Compound & Case & Theory & Remark & Result \\
\hline
amorphous SiO$_2$ surface bearing 1.4 free OH groups per square nanometer & etch step (*O)3Si(OH) + H2O(g) + H2O(g) → (*O)2Si(OH)2 + *OH + H2O(g) (H2O breaking the Si-O back bond, with a second H2O as the proton's relay), at the Si that starts bonded to O at 1.62, O at 1.63, O at 1.65 and O at 1.66 Å, whose 1.66 Å bond breaks, 1.45 nm² cell & HSE06-D3(BJ)//r²SCAN+rVV10 with a ωB97M-V cluster correction & r2SCAN+rVV10 missed its lab check on barriers; one patch of a glass that a learned potential made; one site of one small amorphous model; the barrier may be largely the molecule's release from another site; the surface is metastable, as it has a lower form & ΔE‡ relative to the adsorbed reactants 0.52 eV; ΔE‡ measured from the separated reactants -0.77 eV; energy barrier for the back reaction from the adsorbed product complex 1.37 eV; max(E$_{later}$ − E$_{earlier}$) over all pairs of states on the reaction pathway, desorption included 0.52 eV \\
bare monoclinic WO3(001) & reaction NH3 → NH2* + H* (dissociative adsorption), 1.08 nm² cell & rev-vdW-DF2//r²SCAN+rVV10 & r2SCAN+rVV10 missed its lab check on barriers; the saddle may be that of another motion & forward reaction barrier from the adsorbed state 1.96 eV; apparent barrier referenced to separated reactants 0.55 eV; reverse barrier 0.04 eV \\
Si0.5Ge0.5(100)-(2×1), with one H on each dimer atom & etch step (*Ge)2(*GeH)SiF + HF(g) + H2O(g) → (*Ge)(*GeH)SiF2 + *GeH + H2O(g) (HF breaking the Si-Ge back bond, with H2O as the proton's relay), at the Si that starts bonded to F at 1.61, Ge at 2.38, Ge at 2.39 and Ge at 2.45 Å, whose 2.39 Å bond breaks, 1.22 nm² cell & HSE06-D3(BJ)//r²SCAN+rVV10 & r2SCAN+rVV10 missed its lab check on barriers; a higher saddle may lie on the way; one random arrangement of the alloy; the saddle covers only a later part of the step & ΔE‡ relative to the adsorbed reactants 1.14 eV; ΔE‡ measured from the separated reactants 0.33 eV \\
Ge(100)-(2×1):H with one H per dimer atom & etch step Br2(g) → Br (held as an anion, near the surface but with no covalent bond to it) + Br (on a further Ge and a further Ge), with the surface's Ge-Ge parted (the first reaction of Br2 near the Ge-Ge back bond of (*Ge)2GeBr2; once the site has reacted with 1 HBr), 1.28 nm² cell & RPBE//r²SCAN+rVV10 & r2SCAN+rVV10 missed its lab check on barriers; another bond may react more easily & ΔE‡ relative to the adsorbed reactants 0.50 eV; ΔE‡ measured from the separated reactants 0.60 eV; reverse barrier 0.18 eV; overall reaction barrier, taken as the greatest climb from any state to one after it 0.60 eV \\